First-principles data

| crystal | symmetry | case | functional | volume [Å³ per atom] |
|---|---|---|---|---|
| orthorhombic CPbSiSn | Pmm2 | - | r2SCAN | 21.6 |
| cubic Au$_2$MnSn | Fm$\bar{3}$m | - | PBEsol | 17.9 |
| La2InO2 | I4/mmm | - | PBEsol | 23.0 |
| Bi3SbSe2Te4 | Pm | +1% biaxial strain in the (010) plane | rev-vdW-DF2 | 32.9 |